Simulation summary

MgMnPt$_4$Al$_2$ in R$\bar{3}$m, #166
functional: r2SCAN
electric field gradient (EFG) V$_{zz}$ at manganese nuclei: -0.07 ×10²¹ V/m²

Pd$_4$PtSn in Cmmm, #65
functional: r2SCAN
electric field gradient (EFG) V$_{zz}$ at platinum nuclei: -13.4 ×10²¹ V/m²
EFG asymmetry (Pt): 0.26

Hf3Fe2Au in P4/mmm
functional: r2SCAN
electric field gradient (EFG) V$_{zz}$ at gold nuclei: -19.7 ×10²¹ V/m²
EFG asymmetry (Au): 0.00
absolute value of the nuclear quadrupole coupling constant of gold: 260 MHz
frequency of the uppermost Au NQR line: 130 MHz

RbAuI$_2$Cl$_2$ in P2$_1$/c, #14
functional: r2SCAN+rVV10
electric field gradient (EFG) V$_{zz}$ at gold nuclei: 9.56 ×10²¹ V/m²
EFG asymmetry (Au): 0.62

Cs$_2$HgSn$_3$Se$_8$ in P2$_1$2$_1$2$_1$, #19
functional: r2SCAN+rVV10
electric field gradient (EFG) V$_{zz}$ at mercury nuclei: 5.62 ×10²¹ V/m²
EFG asymmetry (Hg): 0.57
absolute value of the nuclear quadrupole coupling constant of mercury: 52.6 MHz
frequency of the uppermost Hg NQR line: 27.7 MHz

PtAu$_3$Zn$_8$ in Fmmm, #69
functional: r2SCAN
electric field gradient (EFG) V$_{zz}$ at platinum nuclei: 18.2 ×10²¹ V/m²
EFG asymmetry (Pt): 0.22

CsCeHgTe$_3$ in Cmcm, #63
functional: r2SCAN+rVV10
electric field gradient (EFG) V$_{zz}$ at mercury nuclei: -14.4 ×10²¹ V/m²
EFG asymmetry (Hg): 0.35

C$_{15}$H$_{19}$AuClN$_3$O in P2$_1$, #4
functional: r2SCAN+rVV10
electric field gradient (EFG) V$_{zz}$ at gold nuclei: -66.4 ×10²¹ V/m²
EFG asymmetry (Au): 0.02
absolute value of the nuclear quadrupole coupling constant of gold: 878 MHz
frequency of the uppermost Au NQR line: 439 MHz

Ba$_6$Pd$_2$PtAu in R3, #146
functional: r2SCAN
electric field gradient (EFG) V$_{zz}$ at platinum nuclei: -3.24 ×10²¹ V/m²
EFG asymmetry (Pt): 0.00
electric field gradient (EFG) V$_{zz}$ at gold nuclei: -5.20 ×10²¹ V/m²
EFG asymmetry (Au): 0.00
absolute value of the nuclear quadrupole coupling constant of gold: 68.7 MHz
frequency of the uppermost Au NQR line: 34.4 MHz

Ba$_{12}$PtAu$_6$ in R$\bar{3}$, #148
functional: r2SCAN
electric field gradient (EFG) V$_{zz}$ at platinum nuclei: -9.62 ×10²¹ V/m²
EFG asymmetry (Pt): 0.00
electric field gradient (EFG) V$_{zz}$ at gold nuclei: -14.0 ×10²¹ V/m²
EFG asymmetry (Au): 0.71
absolute value of the nuclear quadrupole coupling constant of gold: 185 MHz
frequency of the uppermost Au NQR line: 99.8 MHz

TiRhPtCu in Pmmm
functional: r2SCAN
electric field gradient (EFG) V$_{zz}$ at platinum nuclei: 18.1 ×10²¹ V/m²
EFG asymmetry (Pt): 0.48

Rb3Na2HgF9 in P-3m1
functional: r2SCAN
electric field gradient (EFG) V$_{zz}$ at mercury nuclei: -0.67 ×10²¹ V/m²
EFG asymmetry (Hg): 0.00

CuAuGa4 in P4/mmm
functional: r2SCAN
electric field gradient (EFG) V$_{zz}$ at gold nuclei: -7.64 ×10²¹ V/m²
EFG asymmetry (Au): 0.00
absolute value of the nuclear quadrupole coupling constant of gold: 101 MHz
frequency of the uppermost Au NQR line: 50.5 MHz

Sr2AuGe3 in Fmmm
functional: r2SCAN
electric field gradient (EFG) V$_{zz}$ at gold nuclei: 28.5 ×10²¹ V/m²
EFG asymmetry (Au): 0.03
absolute value of the nuclear quadrupole coupling constant of gold: 377 MHz
frequency of the uppermost Au NQR line: 188 MHz

HfZr2IrAu2Al3 in Amm2
functional: r2SCAN
electric field gradient (EFG) V$_{zz}$ at gold nuclei: -9.94 ×10²¹ V/m²
EFG asymmetry (Au): 0.28
absolute value of the nuclear quadrupole coupling constant of gold: 131 MHz
frequency of the uppermost Au NQR line: 66.6 MHz

AgAu4Zn4 in I4/m
functional: r2SCAN
electric field gradient (EFG) V$_{zz}$ at gold nuclei: 5.02 ×10²¹ V/m²
EFG asymmetry (Au): 0.40
absolute value of the nuclear quadrupole coupling constant of gold: 66.4 MHz
frequency of the uppermost Au NQR line: 34.1 MHz

Nb$_2$Rh$_3$Pt in Cmmm, #65
functional: r2SCAN
electric field gradient (EFG) V$_{zz}$ at platinum nuclei: 5.55 ×10²¹ V/m²
EFG asymmetry (Pt): 0.22

ScPd3Au3 in R-3
functional: r2SCAN
electric field gradient (EFG) V$_{zz}$ at gold nuclei: 10.7 ×10²¹ V/m²
EFG asymmetry (Au): 0.28
absolute value of the nuclear quadrupole coupling constant of gold: 142 MHz
frequency of the uppermost Au NQR line: 71.8 MHz

Au$_2$HfTe$_3$ in P2$_1$/m, #11
functional: r2SCAN+rVV10
electric field gradient (EFG) V$_{zz}$ at hafnium nuclei: -6.65 ×10²¹ V/m²
EFG asymmetry (Hf): 0.11
absolute value of the nuclear quadrupole coupling constant of hafnium: 542 MHz
frequency of the uppermost Hf NQR line: 116 MHz

AuRh(SO$_4$)$_2$ in C2/m, #12
functional: r2SCAN
electric field gradient (EFG) V$_{zz}$ at gold nuclei: -21.1 ×10²¹ V/m²
EFG asymmetry (Au): 0.36
absolute value of the nuclear quadrupole coupling constant of gold: 280 MHz
frequency of the uppermost Au NQR line: 143 MHz

Zr$_3$NiRhIrAl$_3$ in P$\bar{6}$, #174
functional: r2SCAN
electric field gradient (EFG) V$_{zz}$ at iridium nuclei: 45.2 ×10²¹ V/m²
EFG asymmetry (Ir): 0.00

Sr$_4$Au$_2$In$_5$ in P2/m, #10
functional: r2SCAN
electric field gradient (EFG) V$_{zz}$ at gold nuclei: 30.6 ×10²¹ V/m²
EFG asymmetry (Au): 0.21
absolute value of the nuclear quadrupole coupling constant of gold: 405 MHz
frequency of the uppermost Au NQR line: 204 MHz

defect chalcopyrite mercury selenogallate
functional: r2SCAN+rVV10
electric field gradient (EFG) V$_{zz}$ at mercury nuclei: 4.38 ×10²¹ V/m²
EFG asymmetry (Hg): 0.00
absolute value of the nuclear quadrupole coupling constant of mercury: 41.0 MHz
frequency of the uppermost Hg NQR line: 20.5 MHz

Ti3Ir2Zn2 in Cmmm
functional: r2SCAN
electric field gradient (EFG) V$_{zz}$ at iridium nuclei: 6.50 ×10²¹ V/m²
EFG asymmetry (Ir): 0.24
absolute value of the nuclear quadrupole coupling constant of iridium: 128 MHz
frequency of the uppermost Ir NQR line: 64.7 MHz

MgIrAs in Pnma, #62
functional: r2SCAN
electric field gradient (EFG) V$_{zz}$ at iridium nuclei: 14.5 ×10²¹ V/m²
EFG asymmetry (Ir): 0.78

HgCrMoF$_6$ in P$\bar{3}$1c, #163
functional: r2SCAN+U
electric field gradient (EFG) V$_{zz}$ at mercury nuclei: -1.41 ×10²¹ V/m²
EFG asymmetry (Hg): 0.00
absolute value of the nuclear quadrupole coupling constant of mercury: 13.2 MHz
frequency of the uppermost Hg NQR line: 6.60 MHz

CaAg$_6$F$_{12}$ in P$\bar{1}$, #2
functional: r2SCAN
electric field gradient (EFG) V$_{zz}$ at calcium nuclei: 2.01 ×10²¹ V/m²
EFG asymmetry (Ca): 0.11
absolute value of the nuclear quadrupole coupling constant of calcium: 1.99 MHz
frequency of the uppermost Ca NQR line: 0.425 MHz

Rb$_4$AuO in Cmcm, #63
functional: r2SCAN+rVV10
electric field gradient (EFG) V$_{zz}$ at gold nuclei: 2.33 ×10²¹ V/m²
EFG asymmetry (Au): 0.95
absolute value of the nuclear quadrupole coupling constant of gold: 30.8 MHz
frequency of the uppermost Au NQR line: 17.6 MHz

ScMgIr in I4mm, #107
functional: r2SCAN
electric field gradient (EFG) V$_{zz}$ at iridium nuclei: -3.92 ×10²¹ V/m²
EFG asymmetry (Ir): 0.00
absolute value of the nuclear quadrupole coupling constant of iridium: 77.3 MHz
frequency of the uppermost Ir NQR line: 38.7 MHz

ZrRu$_2$IrB in P4/mmm, #123
functional: r2SCAN
electric field gradient (EFG) V$_{zz}$ at boron nuclei: -0.13 ×10²¹ V/m²
absolute value of the nuclear quadrupole coupling constant of boron: 0.129 MHz
frequency of the uppermost B NQR line: 0.064 MHz

La$_2$Sn in I4/mmm, #139
functional: r2SCAN
electric field gradient (EFG) V$_{zz}$ at tin nuclei: 0.54 ×10²¹ V/m²
EFG asymmetry (Sn): 0.03

Au2ZnGa in P4/mmm
functional: r2SCAN
electric field gradient (EFG) V$_{zz}$ at gold nuclei: -16.4 ×10²¹ V/m²
EFG asymmetry (Au): 0.00
absolute value of the nuclear quadrupole coupling constant of gold: 216 MHz
frequency of the uppermost Au NQR line: 108 MHz